Computed values

r2SCAN predicts that Ge2S3SbY6 (C2/m, no. 12) has a mean interband ε2 from 800 to 2500 nm of 5.9.
r2SCAN with spin–orbit coupling gives Ca6PSb3 (P21/c, no. 14) a valence spin splitting of 0.00 meV, a valence spin splitting coefficient α of 0.00 eV Å, a conduction spin splitting of 0.00 meV and a conduction spin splitting coefficient α of 0.00 eV Å.
r2SCAN+U gives Mn3TeO8 (P1) an elastic constant (C45) of -31.1 GPa, an elastic constant (C46) of 4.3 GPa and an elastic constant (C56) of 8.4 GPa.
r2SCAN gives CaSc2Pd4Zn (R-3m) a permittivity at 633 nm (ε1) of -2.1 and a permittivity at 633 nm (ε2) of 7.3.
r2SCAN+U+rVV10 shifted to the HSE06 gap gives VSe2F5 (P-1) a refractive index at long wavelengths of 3.32, an electronic permittivity of 11.0, a birefringence at long wavelengths of 3.162, a birefringence at 589 nm of 2.323, an onset of direct absorption at 1 per μm of 1.00 eV and a calculated onset above band gap of 0.14 eV.
r2SCAN gives the Ni-Pt-Zn compound NiPt3Zn2 (P4/mmm, no. 123) (remark: elastically unstable) a density of 15.5 g/cm³.
r2SCAN predicts that the Ba-Ni-Rh-In compound Ba2NiRhIn6 (R-3m, no. 166) (remark: metallic, and in good metals electrons carry most of the heat) has a bulk over shear modulus of 1.98, a longitudinal sound speed of 3.79 km/s, a transverse sound speed of 2.08 km/s, a mean sound speed of 2.32 km/s, a Debye temperature of 231 K and a minimum lattice thermal conductivity of 0.49 W/(m K).
r2SCAN predicts that FeIn2Ir2NiTi2 (P-4m2, no. 115) (remark: metallic, and in good metals electrons carry most of the heat) has a bulk over shear modulus of 4.09, a longitudinal sound speed of 4.61 km/s, a transverse sound speed of 1.98 km/s, a mean sound speed of 2.24 km/s, a Debye temperature of 269 K and a minimum lattice thermal conductivity of 0.78 W/(m K).
r2SCAN gives AlVO4 (aluminum vanadium oxide) (P2/c, no. 13) a field gradient Vzz (Al) of 0.58 ×10²¹ V/m², a field gradient's asymmetry (Al) of 0.63, a quadrupole coupling size (Al) of 2.06 MHz, a highest NQR line (Al) of 0.578 MHz, a field gradient Vzz (V) of 4.85 ×10²¹ V/m² and a field gradient's asymmetry (V) of 0.67.
r2SCAN predicts that Ag2Au5Ge2 (P-1) has a nearest neighbours (Au–Ge) of 2.60 Å and a nearest neighbours (Ag–Ge) of 2.83 Å.
r2SCAN+rVV10 predicts that C18H20MnN4O6S2 (P-1, no. 2) has a shear modulus of 8.5 GPa, a Young's modulus of 22.6 GPa, a Poisson ratio of 0.33, a density of 1.67 g/cm³, a hydrostatic bulk modulus of 16.0 GPa and a universal anisotropy index of 10.
r2SCAN gives TiTaCu2Si4 (P4mm) a states at Fermi level with spin-orbit coupling of 0.17 per eV per atom and a cohesive energy with spin-orbit coupling of 5.23 eV/atom.